Calculated properties

1. SnSrTl₂Te₄ (I4̄2m, no. 121): DFT-HSE06 (remark: without LO-TO splitting) highest phonon wavenumber at q = 0 (without LO–TO splitting) 180 cm-1
2. CaYPt4Zn2 (P-6m2): PET-OMat-S (machine-learned potential) (remark: without LO-TO splitting) highest phonon wavenumber at q = 0 (without LO–TO splitting) 204 cm-1